DFT results

## GaY<sub>2</sub>Ag (space group No. 225)
DFT (PBEsol) results
bulk modulus B: 74 GPa

## ordered GaP<sub>0.2</sub>Sb<sub>0.8</sub> (space group No. 44)
r2SCAN meta-GGA results
wavenumber of the lowest-lying optical phonon at the Brillouin zone centre (negative if imaginary): 52.11 1/cm
lattice thermal conductivity (κ<sub>xx</sub> + κ<sub>yy</sub> + κ<sub>zz</sub>)/3 at 300 K: 17.41 W/mK
isotropic average of the lattice thermal conductivity tensor at 300 K in the absence of isotopic disorder: 17.72 W/mK

## TiTaNb2 (space group Pmmm)
SevenNet-l3i5 (machine-learned potential) results
formation energy: 0.01 eV atom⁻¹

## ScInW2O8 (space group P-3m1)
DFT (PBEsol) results
V/N: 17.8 Å^3/atom

## CsZnI<sub>3</sub> (space group No. 36)
SevenNet-l3i5 (machine-learned potential) results
formation energy: -1.14 eV atom⁻¹

## RbVCl<sub>3</sub> (space group No. 194), keeping the CsVCl<sub>3</sub> lattice
MACE-MPA-0 (machine-learned potential) results
remark: without LO-TO splitting
top zone-centre optical mode: 248 1/cm

## RbNaIn2Br4 (space group P2/m)
HSE06 hybrid DFT results
bulk modulus B: 16 GPa

## VNbP2 (space group P-3m1)
r2SCAN meta-GGA results
remark: without LO-TO splitting
top zone-centre optical mode: 410 1/cm

## ScAl<sub>2</sub>B<sub>6</sub> (space group No. 191)
DFT (PBEsol) results
formation energy: -0.36 eV atom⁻¹

## Cs2SiS3 (space group C2/m), -2.25% uniaxial strain along [010], other dimensions held
AM05 results
computed E<sub>g</sub>^dir: 2.933 eV

## Hf<sub>4</sub>Co (space group No. 87), pressure: 6 GPa
r2SCAN meta-GGA results
lattice parameter a: 7.585 angstrom
cell parameter along the c axis: 3.216 angstrom
volumetric mass density: 13.88 g/cm3
avg. NN distance r<sub>NN</sub>: 2.700 angstrom
⟨d<sub>NN</sub>⟩ (Co site, 8-fold coordination): 2.700 angstrom

## ordered Ta<sub>0.25</sub>Nb<sub>0.75</sub>As (space group No. 5)
r2SCAN meta-GGA results
volumetric mass density: 8.993 g/cm3
avg. NN distance r<sub>NN</sub>: 2.620 angstrom
lattice parameter a: 4.886 angstrom
unit-cell parameter b: 11.75 angstrom
cell parameter along the c axis: 4.886 angstrom
interaxial angle β in the conventional cell: 90.06 °

## BeCu2Br2Cl2 (space group Fmm2)
r2SCAN+D4 results
remark: doubtful: it includes the strain energy of another functional's geometry
formation energy: -0.94 eV atom⁻¹

## TaRuO<sub>4</sub> (space group No. 65)
DFT (PBEsol) results
magnetic moment: 0.04 μB/atom

## NiCdGa (space group No. 38)
r2SCAN+rVV10 results
formation energy: -0.12 eV atom⁻¹

## Al8P3As4Sb (space group Pm)
DFT (PBEsol) results
remark: without LO-TO splitting
top zone-centre optical mode: 438 1/cm

## ordered Hf<sub>2</sub>Ge<sub>0.5</sub>Si<sub>0.5</sub> (space group No. 97)
HSE06 hybrid DFT results
DOS near E<sub>F</sub> (about ±0.2 eV): 0.349 states/eV per atom

## Ta2NbRu (space group P4/mmm)
PET-OMAD-S (machine-learned potential) results
remark: without LO-TO splitting
top zone-centre optical mode: 241 1/cm

## cubic GeTe (space group Fm-3m)
HISS results
computed E<sub>gap</sub>: 0.78 eV
lab value: GeTe (amorphous): optical gap = 0.52 eV (298 K, photon energy where absorption coefficient is 100 cm-1)

## MgCrO<sub>2</sub> (space group No. 123)
DFT (PBEsol) results
remark: not the ground state
wavenumber of the lowest-lying optical phonon at the Brillouin zone centre (negative if imaginary): 226.1 1/cm

## Mg2Si (space group Fm-3m), +2.4% uniaxial strain along [001]
DFT-LDA results
strain energy E<sub>s</sub>: 4.362 meV per atom
uniaxial stress σ (positive in tension): 2.795 GPa

## Nb<sub>2</sub>AgC (space group No. 166)
r2SCAN meta-GGA results
wavenumber of the lowest-lying optical phonon at the Brillouin zone centre (negative if imaginary): 71.15 1/cm

## CdLa<sub>2</sub>PbO<sub>6</sub> (space group No. 146)
DFT-LDA results
electron effective mass: 0.54 m0

## MgLa2 (space group Cmcm), -1% biaxial strain in the (001) plane
r2SCAN meta-GGA results
DOS near E<sub>F</sub> (about ±0.2 eV): 1.091 states/eV per atom
strain energy E<sub>s</sub>: 1.042 meV per atom
average of the two in-plane principal stresses (tension taken as positive): -0.542 GPa

## 2H-TaSe<sub>2</sub>, +1.12% shear, axes [1-100] and [0001]
rev-vdW-DF2 results
remark: without LO-TO splitting
top zone-centre optical mode: 259 1/cm

## YTa<sub>2</sub>Rh<sub>3</sub> (space group No. 123)
HSE06 hybrid DFT results
remark: without LO-TO splitting
top zone-centre optical mode: 194 1/cm

## NiAs-type SnCu (space group P63/mmc)
optB88-vdW results
DOS near E<sub>F</sub> (about ±0.2 eV): 0.334 states/eV per atom
⟨v<sub>F</sub>⟩: 11.15 10⁵ m/s

## tellurobismuthite (Bi<sub>2</sub>Te<sub>3</sub>), -3.6% strain along [1-100], no Poisson relaxation
r2SCAN+D3(BJ) results
wavenumber of the lowest-lying optical phonon at the Brillouin zone centre (negative if imaginary): 38.82 1/cm

## ordered Hg<sub>0.4</sub>Mg<sub>0.6</sub>S (space group No. 160)
DFT (PBEsol) results
formation energy: -0.93 eV atom⁻¹

## beta-Si<sub>3</sub>N<sub>4</sub>, +2.25% shear, axes [0001] and [1-100]
DD-RSH-CAM results
computed E<sub>g</sub>^dir: 7.233 eV
lab value: unstrained Si3N4 (c (cubic), Fd-3m): band gap = 4.8 eV

## Gd3AlC (space group Pm-3m), -2.4% biaxial strain in the (001) plane
DFT (PBEsol) results
volumetric mass density: 7.608 g/cm3
avg. NN distance r<sub>NN</sub>: 2.592 angstrom
minimum distance from Gd to its nearest neighbors: 2.378 angstrom
largest Gd–ligand distance in the first coordination shell: 2.465 angstrom
(001) out-of-plane strain: 1.163 %

## ordered BCl<sub>1.5</sub>I<sub>1.5</sub> (space group No. 6)
rVV10 results
remark: doubtful
harmonic average of the effective mass of holes over crystal directions: 2.155 m0